| Formula | Symmetry | Case | Theory | Valence band maximum below the vacuum level [eV] |
|---|---|---|---|---|
| MgCd2Cl6 | C2/m, no. 12 | atomically thin sheet, 1 layer | TASK | 8.56 |
| (11-20) ordered Mg0.5Cd0.5S surface | R3m, no. 160 | 4.1 Å film | TASK | 6.55 |
| TeO3 | C2/m | sheet, 3 layers | N12-SX | 10.51 |
| RaCoO6At | P312 | (11-20) surface, 10.4 Å film | HSE06 | 6.77 |
| (100) ordered In0.6Ga0.4P surface | I-4m2, no. 119 | 8.0 Å film | LDA | 5.33 |
| CdSe | - | thin (10-10)-oriented layer, about 11 Å thick | LDA | 5.80 |
| (010) ordered Ga0.4Al0.6N surface | C2/m, no. 12 | 8.2 Å film | r2SCAN | 4.95 |
| La2Ti2O7 | - | thin (110)-oriented layer, about 12 Å thick (on the ordered crystal's own axes) | mBEEF | 6.54 |
| HfSnPtSe6 | R3 | sheet, 1 layer | HSE06+D3(BJ) | 6.24 |
| SnWMoS6 | - | sheet | vdW-DF2 | 6.15 |
| MgHgBeS3 | P3m1 | (11-20) surface, 7.7 Å film | HSE06@PBE | 6.45 |
| (110) CsAuC2 surface | P4/mmm, no. 123 | 13.4 Å film | optB88-vdW | 4.72 |